HSE06 (partly with r2SCAN force constants) + T-matrix and Boltzmann transport gives Au on Si's site in zinc-blende GeSi in F-43m (ordered model, charge +1, no free-carrier scattering, 1e20 defects/cm³) (remark: the same calculation in r2SCAN missed its lab check on dopants that give free carriers; rough, as its electronic state depends on the k-points; the real, disordered material conducts heat much less well; rough, as an atom is too loosely held to be harmonic; the force constants are rough) a LTC at 300 K with a 20 nm boundary MFP of 6.64 W/(m·K), a LTC at 300 K with a 100 nm boundary MFP of 11.2 W/(m·K) and a LTC at 300 K with a 1000 nm boundary MFP of 14.1 W/(m·K). ωB97M-V/C-PCM//B3LYP-D4 predicts that In–P bond cleavage in In(OH)$_{2}$(H$_{2}$O)-PH$_{2}$ (a cluster model of InP) by OH⁻ in aqueous solution (1 further explicit water, etchant at 1 mol/L, an alternative to the lowest path found, hydrolysis) (remark: this method missed its lab check; the vibrations don't confirm a saddle; the metal has fewer neighbors than in many solids, so may react far more easily than its film; the metal may hold too few waters; with so few waters the barrier may be far off; ωB97M-V's barriers on metals are below measured ones) has a largest free energy barrier at 25 °C measured from the reactants or any preceding minimum of 133.7 kJ/mol. TASK on r2SCAN+rVV10 geometries gives a shorted capacitor of polar (Pca21) HfO2 (001) between Mo(110) electrodes (8 cation planes thick, bcc Mo strained to fit the film, abrupt single-domain model, polarization counted from cubic fluorite) (remark: the same calculation in r2SCAN+rVV10 missed its lab check; includes any change in the interface's bonding) a change in electron Schottky barrier height on polarization reversal (P away from minus toward the electrode) of -0.47 eV. DLPNO-CCSD(T)/CBS//B3LYP-D4 plus ωB97M-V/SMD solvation predicts that H$_{2}$F$_{3}$⁻-induced rupture of the Si–O linkage of Si(OH)F$_{2}$-OH in aqueous medium (plus 3 explicit H2O, etchant conc. 1 M, proceeding associatively) (remark: this method missed its lab check; the change with temperature is unreliable) has a log10 of the reaction rate per bond in 1/s from the Eyring equation at 80 °C with 1 M etchant of 6.2.